Simulation summary

compound, system, theory, remark, EA_vert [eV]
gaseous ReI5, name: rhenium pentaiodide, CCSD(T)//ωB97X-D3(BJ), "not checked against measurements; probably a little low, as the bonds to iodine come out too short", 3.16
gaseous Co(CO)(NO)(CNMe), name: carbonyl(methyl isocyanide)(nitrosyl)cobalt, B2GP-PLYP-D3(BJ)//ωB97X-D3(BJ), not checked against measurements, 0.33
gaseous Fe(CO)3(PF3), name: tricarbonyl(trifluorophosphine)iron, ωB97M-V//ωB97X-D3(BJ), not checked against measurements; the double hybrid and the other functionals disagree; a ground state's spin is unsure, 1.53